Calculated properties

Within GGA-PBEsol, Sb$_2$Os$_2$O$_7$ (space group Fd-3m) is found to have a formation energy from the elements of -1.11 eV/atom.